DFT results

Within MACE-MPA-0 (machine-learned potential), Y₆AsP₄Bi in C2/m (+0.8% uniaxial strain along [001]) is found to have an average volume per atom of 25 Å3/atom. Within r²SCAN, PtRhCo₈ intermetallic in P4/m (+2% biaxial strain in the (001) plane) is found to have an a-axis lattice constant of 5.851 Å, a cell length c of 3.479 Å, a density of 10.73 g cm⁻³, a mean distance to the closest neighbouring atom of 2.502 Å, a smallest first-neighbour distance of rhodium of 2.562 Å and a longest Rh–neighbour distance in the first coordination sphere of 2.584 Å. Pt₄CoCuAl₆ intermetallic in I4/mmm was studied in GGA-PBEsol, where its average DOS within approximately ±0.4 eV of the Fermi level equals 0.358 states/eV per atom. Within GGA-PBEsol, Fe2TlO3 in Cmcm is found to have a ΔHf of -0.9 eV per atom. BaSr₃Cd₄Bi₄S₂ in Amm2 (at 6 GPa) was studied in GGA-PBEsol, where its average volume per atom equals 28 Å3/atom. Within GLLB-SC, ZnSnAsP in I2₁2₁2₁ (+3.6% uniaxial strain along [100], other dimensions held) is found to have a harmonic average of the effective mass of holes over crystal directions of 0.090 m0. Within GGA-PBEsol, LiNbIrAl intermetallic in P4/nmm is found to have an average volume per atom of 15 Å3/atom. the lanthanum tantalum oxide LaTaO₄ in I4₁/a (at 5 GPa) was studied in optB88-vdW, where its theoretical bandgap energy equals 4.6 eV. Within HSE06, CaPdGa intermetallic in P2₁/c is found to have a theoretical bandgap energy of 0.0 eV. MgTeMoO₆ in P2₁2₁2 (+3% biaxial strain in the (001) plane) was studied in HSE06, where its theoretical minimum direct band gap equals 4.316 eV. Within GGA-PBEsol, Y₂ZrIr₃ intermetallic in P4/mmm is found to have an average DOS within approximately ±0.2 eV of the Fermi level of 0.491 states/eV per atom. CaBePH in P3m1 was studied in r²SCAN, where its conduction-band effective mass equals 0.54 m0.